DFT results

Compound; Symmetry; Functional; Result
C6H8O4Zn; P-1; r2SCAN+rVV10; "bandgap pressure coefficient αP 33.9 meV/GPa; calculated derivative of the band gap with respect to ln V -0.65 eV; calculated V(∂Eg^dir/∂V) -0.65 eV; incompressibility K 19.1 GPa"
RbMnZrF7; Cmcm; r2SCAN+U; "bandgap pressure coefficient αP -62.8 meV/GPa; calculated derivative of the band gap with respect to ln V 4.11 eV; calculated V(∂Eg^dir/∂V) 4.32 eV; logarithmic volume derivative of the magnetic moment 0.01; incompressibility K 65.4 GPa"
C16H12Cl2CoN8; P-1; r2SCAN+rVV10; "bandgap pressure coefficient αP -23.9 meV/GPa; calculated derivative of the band gap with respect to ln V 0.44 eV; calculated V(∂Eg^dir/∂V) 0.30 eV; logarithmic volume derivative of the magnetic moment 0.00; incompressibility K 18.3 GPa"
Mn(BF4)F; C2/c; r2SCAN+U; "bandgap pressure coefficient αP -27.1 meV/GPa; calculated derivative of the band gap with respect to ln V 0.49 eV; calculated V(∂Eg^dir/∂V) 0.75 eV; logarithmic volume derivative of the magnetic moment 0.01; incompressibility K 18.2 GPa"
Cu4HfSe4; I-42m; r²SCAN; "bandgap pressure coefficient αP 36.9 meV/GPa; calculated derivative of the band gap with respect to ln V -2.45 eV; calculated V(∂Eg^dir/∂V) -2.45 eV; incompressibility K 66.3 GPa"
Ba2CoNbO6; I4/mmm; r2SCAN+U; "bandgap pressure coefficient αP 2.8 meV/GPa; calculated derivative of the band gap with respect to ln V -0.40 eV; calculated V(∂Eg^dir/∂V) -0.56 eV; logarithmic volume derivative of the magnetic moment 0.05; incompressibility K 143 GPa"
Ca2GeS4; Fddd; r2SCAN+rVV10; "bandgap pressure coefficient αP -15.8 meV/GPa; calculated derivative of the band gap with respect to ln V 0.81 eV; calculated V(∂Eg^dir/∂V) 1.00 eV; incompressibility K 51.2 GPa"
Mn2HfTiO6; R3; r2SCAN+U; "bandgap pressure coefficient αP -10.1 meV/GPa; calculated derivative of the band gap with respect to ln V 1.86 eV; calculated V(∂Eg^dir/∂V) 1.97 eV; logarithmic volume derivative of the magnetic moment 0.09; incompressibility K 185 GPa"